DFT (LDA) run on tetragonal Co₄Ni₂Al₃In₃ in I4/mmm, No. 139 (remark: doubtful: it includes the strain energy of another functional's geometry) finished: mixing energy relative to Co₂NiAl₃ and Co₂NiIn₃ in the P4/mmm structure = 82.50 meV atom⁻¹